With r2SCAN+rVV10, we obtain for monoclinic CsCu2IBrCl in P2_1/m a rigidity modulus of 8.6 GPa, an E of 22.3 GPa, a Poisson's ratio (μ) of 0.30, a mass density of 4.89 g/cm3, a K of 17.9 GPa and an elastic anisotropy index Aᵁ of 1.2. Calculations on monoclinic Mg2PtSi2 in C2/m with r²SCAN yield a rigidity modulus of 38.5 GPa, an E of 103 GPa, a Poisson's ratio (μ) of 0.34, a mass density of 5.82 g/cm3, a K of 103 GPa and an elastic anisotropy index Aᵁ of 1.9. Calculations on B2 YIr with r²SCAN yield a rigidity modulus of 46.1 GPa, an E of 124 GPa, a Poisson's ratio (μ) of 0.35, a mass density of 11.7 g/cm3, a K of 137 GPa and an elastic anisotropy index Aᵁ of 0.43. With r2SCAN+rVV10, we obtain for blue vitriol (CuSO4·5H2O) a rigidity modulus of 16.0 GPa, an E of 42.3 GPa, a Poisson's ratio (μ) of 0.32, a mass density of 2.39 g/cm3, a K of 36.1 GPa and an elastic anisotropy index Aᵁ of 0.84. Experimentally, it has a density of 2284 kg/m³ (triclinic, 298 K). With r²SCAN, we obtain for orthorhombic Ca3Ga2GeSi in Imm2 a rigidity modulus of 40.8 GPa, an E of 97.9 GPa, a Poisson's ratio (μ) of 0.20, a mass density of 3.60 g/cm3, a K of 53.2 GPa and an elastic anisotropy index Aᵁ of 0.28. Calculations on tetragonal ordered Sr4Sb0.5As2.5 in I-4 with r2SCAN+rVV10 yield a rigidity modulus of 20.2 GPa, an E of 52.0 GPa, a Poisson's ratio (μ) of 0.28, a mass density of 4.63 g/cm3, a K of 40.2 GPa and an elastic anisotropy index Aᵁ of 0.86. With r²SCAN, we obtain for rhombohedral Pt3Ag2 in R-3m a rigidity modulus of 59.2 GPa, an E of 161 GPa, a Poisson's ratio (μ) of 0.36, a mass density of 16.8 g/cm3, a K of 194 GPa and an elastic anisotropy index Aᵁ of 1.8. With r2SCAN+rVV10, we obtain for triclinic Ca(H2SO4)2(HSO4)2 in P-1 a rigidity modulus of 10.1 GPa, an E of 25.7 GPa, a Poisson's ratio (μ) of 0.27, a mass density of 2.26 g/cm3, a K of 15.8 GPa and an elastic anisotropy index Aᵁ of 3.3. With r2SCAN+rVV10, we obtain for tetragonal AgGaGeSe4 in I-4 a rigidity modulus of 19.5 GPa, an E of 50.2 GPa, a Poisson's ratio (μ) of 0.29, a mass density of 5.41 g/cm3, a K of 39.1 GPa and an elastic anisotropy index Aᵁ of 1.2. In experiments on AgGaGeSe4 (tetragonal, I-42d), the density is 5.389 g/cm³ (calculated from X-ray cell). Calculations on cubic La3InB in Pm-3m with r²SCAN yield a rigidity modulus of 24.8 GPa, an E of 63.0 GPa, a Poisson's ratio (μ) of 0.27, a mass density of 5.89 g/cm3, a K of 46.3 GPa and an elastic anisotropy index Aᵁ of 0.06. With r²SCAN, we obtain for trigonal Rb2Sc4O7 in P-31m a rigidity modulus of 51.7 GPa, an E of 134 GPa, a Poisson's ratio (μ) of 0.29, a mass density of 4.05 g/cm3, a K of 107 GPa and an elastic anisotropy index Aᵁ of 0.47. Calculations on orthorhombic Ag2SnTeS2 in Cmc2_1 with r2SCAN+rVV10 yield a rigidity modulus of 11.5 GPa, an E of 32.0 GPa, a Poisson's ratio (μ) of 0.40, a mass density of 5.45 g/cm3, a K of 50.7 GPa and an elastic anisotropy index Aᵁ of 0.29. Calculations on tetragonal Sc2Si in P4/nmm with r²SCAN yield a rigidity modulus of 59.5 GPa, an E of 145 GPa, a Poisson's ratio (μ) of 0.22, a mass density of 3.22 g/cm3, a K of 83.6 GPa and an elastic anisotropy index Aᵁ of 0.39. Calculations on rhombohedral Ba2Rh3Sn in R-3m with r²SCAN yield a rigidity modulus of 34.3 GPa, an E of 91.0 GPa, a Poisson's ratio (μ) of 0.33, a mass density of 8.80 g/cm3, a K of 85.4 GPa and an elastic anisotropy index Aᵁ of 0.53. With r²SCAN, we obtain for tetragonal Sc2Co6B in I4/mmm a rigidity modulus of 65.3 GPa, an E of 172 GPa, a Poisson's ratio (μ) of 0.32, a mass density of 7.08 g/cm3, a K of 155 GPa and an elastic anisotropy index Aᵁ of 0.67. Calculations on orthorhombic Y4AlTe3 in Cmmm with r2SCAN+rVV10 yield a rigidity modulus of 31.9 GPa, an E of 81.3 GPa, a Poisson's ratio (μ) of 0.27, a mass density of 5.51 g/cm3, a K of 59.7 GPa and an elastic anisotropy index Aᵁ of 2.2. With r²SCAN, we obtain for ErIrGa in Pnma a rigidity modulus of 37.6 GPa, an E of 103 GPa, a Poisson's ratio (μ) of 0.38, a mass density of 12.9 g/cm3, a K of 139 GPa and an elastic anisotropy index Aᵁ of 1.0. With r2SCAN+rVV10, we obtain for Sr3CaRh in C2221 a rigidity modulus of 9.9 GPa, an E of 25.0 GPa, a Poisson's ratio (μ) of 0.26, a mass density of 3.26 g/cm3, a K of 17.3 GPa and an elastic anisotropy index Aᵁ of 0.55. With r²SCAN, we obtain for orthorhombic P4ON6 in Pnnm a rigidity modulus of 75.9 GPa, an E of 198 GPa, a Poisson's ratio (μ) of 0.30, a mass density of 2.59 g/cm3, a K of 158 GPa and an elastic anisotropy index Aᵁ of 0.73. With r2SCAN+rVV10, we obtain for cubic Sr3LaP3 in P2_13 a rigidity modulus of 29.5 GPa, an E of 73.5 GPa, a Poisson's ratio (μ) of 0.24, a mass density of 4.25 g/cm3, a K of 48.0 GPa and an elastic anisotropy index Aᵁ of 0.34. With r²SCAN, we obtain for hexagonal BaIr3Ga2 in P6/mmm a rigidity modulus of 76.5 GPa, an E of 197 GPa, a Poisson's ratio (μ) of 0.29, a mass density of 12.9 g/cm3, a K of 154 GPa and an elastic anisotropy index Aᵁ of 0.09. Calculations on monoclinic Cu2SiS3 in Cc with r²SCAN yield a rigidity modulus of 38.4 GPa, an E of 100 GPa, a Poisson's ratio (μ) of 0.31, a mass density of 3.99 g/cm3, a K of 86.7 GPa and an elastic anisotropy index Aᵁ of 0.23. Experimentally, it has a density of 3.63 g/cm³ (low-temperature). With r²SCAN, we obtain for La2SnSi2 in P4/mbm a rigidity modulus of 29.0 GPa, an E of 75.8 GPa, a Poisson's ratio (μ) of 0.31, a mass density of 5.86 g/cm3, a K of 64.4 GPa and an elastic anisotropy index Aᵁ of 1.3. With r²SCAN, we obtain for tetragonal TiWAl6 in P4/mmm a rigidity modulus of 106 GPa, an E of 253 GPa, a Poisson's ratio (μ) of 0.19, a mass density of 5.40 g/cm3, a K of 137 GPa and an elastic anisotropy index Aᵁ of 0.45. Calculations on RbCoCl3 in P63/mmc with r2SCAN+U+rVV10 yield a rigidity modulus of 8.1 GPa, an E of 21.7 GPa, a Poisson's ratio (μ) of 0.35, a mass density of 3.37 g/cm3, a K of 23.7 GPa and an elastic anisotropy index Aᵁ of 7.9. With r²SCAN, we obtain for tetragonal BaIr2Ga2B in P4/mmm a rigidity modulus of 41.3 GPa, an E of 108 GPa, a Poisson's ratio (μ) of 0.31, a mass density of 10.2 g/cm3, a K of 75.1 GPa and an elastic anisotropy index Aᵁ of 7.1. Calculations on cubic Be3Mn4Si3O12Te in P-43n with r2SCAN+U yield a rigidity modulus of 45.8 GPa, an E of 122 GPa, a Poisson's ratio (μ) of 0.33, a mass density of 3.60 g/cm3, a K of 120 GPa and an elastic anisotropy index Aᵁ of 0.23. Calculations on ScPd2ZnAl2 in P-3m1 with r²SCAN yield a rigidity modulus of 40.3 GPa, an E of 109 GPa, a Poisson's ratio (μ) of 0.35, a mass density of 6.54 g/cm3, a K of 113 GPa and an elastic anisotropy index Aᵁ of 0.96. Calculations on Ba6Rh2PtAg in R3 with r²SCAN yield a rigidity modulus of 8.5 GPa, an E of 22.8 GPa, a Poisson's ratio (μ) of 0.35, a mass density of 5.64 g/cm3, a K of 25.0 GPa and an elastic anisotropy index Aᵁ of 0.23. With r²SCAN, we obtain for tetragonal MnRh4CuIn2 in P4/mmm a rigidity modulus of 66.9 GPa, an E of 179 GPa, a Poisson's ratio (μ) of 0.33, a mass density of 10.6 g/cm3, a K of 180 GPa and an elastic anisotropy index Aᵁ of 1.5. Calculations on monoclinic Ta6Nb3Mo in P2_1/m with r²SCAN yield a rigidity modulus of 57.3 GPa, an E of 157 GPa, a Poisson's ratio (μ) of 0.37, a mass density of 13.6 g/cm3, a K of 199 GPa and an elastic anisotropy index Aᵁ of 0.07. With r²SCAN, we obtain for tetragonal ordered Ta2W0.5Mo0.5 in P4/mmm a rigidity modulus of 58.7 GPa, an E of 162 GPa, a Poisson's ratio (μ) of 0.38, a mass density of 16.2 g/cm3, a K of 228 GPa and an elastic anisotropy index Aᵁ of 0.56.